Simulation summary

compound, space group, theory, g(EF) [per eV per atom]
Pt₃HfY₂Si₄, "P-4m2, No. 115", r2SCAN, 0.32
Zn₂₃Y₆, "Fm-3m, No. 225", r2SCAN, 0.31
GaRhV, "P6₃/mmc, No. 194", r2SCAN, 0.58
Ga₃Mg₂Y, "P-3m1, No. 164", r2SCAN, 0.43
Y₅CaSb₆, "C2/m, No. 12", r²SCAN+rVV10, 0.21
PdNi₅Se₁₂, "C2/m, No. 12", r²SCAN+rVV10, 0.40
AgPd₃Y₂Ge₄, "P-4m2, No. 115", r2SCAN, 0.38
IrZr₆N₄, "Cmcm, No. 63", r2SCAN, 0.37
Al₉Fe₄ErSi₆, "P4₂/nmc, No. 137", r2SCAN, 0.050
Al₃Ga₄MgBa₂, "P-4m2, No. 115", r2SCAN, 0.31
Fe₃Ti₂, "I4/mmm, No. 139", r2SCAN, 0.65
Hf₆C₃ON₂, "C2/m, No. 12", r2SCAN, 0.22